Computed values

Task: estimate the MACE-MPA-0 (machine-learned potential) result for HfGeSi2N4O2 (P1).
Answer: shear modulus (Hill average) 37.20 GPa, Young's modulus (Hill average) 97.53 GPa, highest zone-centre vibration of the computed cell 912.4 cm⁻¹, energy of mixing from GeSiN2O and HfSiN2O in the Cm structure 40.59 meV/atom, Poisson's ratio (Hill average) 0.311 and longitudinal speed of sound in a polycrystal 5.331 km/s

Q: What does r²SCAN give for Ge-site Al (site 3 of 7) in Ge7Si (R3m) (1 in 28)?
A: The lattice constant a is 3.987 Å, the lattice constant c is 39.20 Å, the mean distance from the doped site to its 4 nearest neighbours is 2.444 Å and the change in volume per atom is 0.279 %.

Task: estimate the PW91 result for dhcp aluminum(0001) (P63/mmc) (11.7 Å film) (remark: doubtful).
Answer: density of states within about 0.2 eV of the Fermi level 0.460 states/eV per atom

Q: What does PBE+D3(BJ) give for Cd2ZnCl6 (C2/m)?
A: The computed band gap is 3.6 eV.

Q: What does rev-vdW-DF2 give for an isolated sheet of CuSnO2 (P4mm) (4 layers)?
A: The mean distance to the nearest neighbour is 2.023 Å, the height between the outermost atoms is 14.88 Å and the mean spacing of the layers is 4.437 Å.

Task: estimate the PET-OMAD-S (machine-learned potential) result for SnSi2Ge3(11-20) (P3m1) (6.2 Å film, hydrogen-capped).
Answer: surface energy relative to the bulk and H2 molecules 0.215 J/m²

Q: What does PBEsol give for Y3ScGaInN6 (Cm)?
A: The density is 6.341 g/cm³, the mean distance to the nearest neighbour is 2.273 Å, the lattice constant a is 16.81 Å, the lattice constant b is 3.323 Å, the lattice constant c is 5.782 Å and the β of the conventional cell is 109.8 °.

Q: What does PBEsol give for the (10-10) surface of Cr2GaC MAX phase (P63/mmc) (4.9 Å film)?
A: The net moment is 0.4 μB/atom.

Task: estimate the LDA+SOC result for LaBC(100) (I4mm) (9.9 Å film).
Answer: ionization energy 2.4 eV

Q: What does r²SCAN give for ThNiIn(10-10) (P-62m) (12.5 Å film)?
A: The surface energy is 1.5 J/m2.

Q: What does PBEsol give for Bi-site Sn (site 2 of 2) in Pb2Bi2Te5 (Cm) (1 in 8)?
A: The substitution energy is 0.1 eV.

Task: estimate the PW91 result for SnSiO4(100) (P-421m) (8.9 Å film).
Answer: computed smallest direct gap 1.992 eV

Task: estimate the PBE+rVV10L result for MnP-type WP (Pnma) (remark: doubtful: it includes the strain energy of another functional's geometry).
Answer: energy of formation -0.4 eV/atom

Q: What does PBE give for Nb2SC (Imm2)?
A: The density of states within about 0.2 eV of the Fermi level is 0.217 states/eV per atom, the mean Fermi velocity is 3.034 10⁵ m/s, the shear modulus (Hill average) is 153.2 GPa and the Young's modulus (Hill average) is 373.9 GPa.

Task: estimate the HSE06@PBE result for a sheet of Ga4Se3S (Cm) (2 layers).
Answer: computed band gap 2.5 eV

Q: What does PET-OMat-S+D3(BJ) (machine-learned potential) give for CdZnAs2S6 (C2)?
A: The bulk modulus is 31 GPa.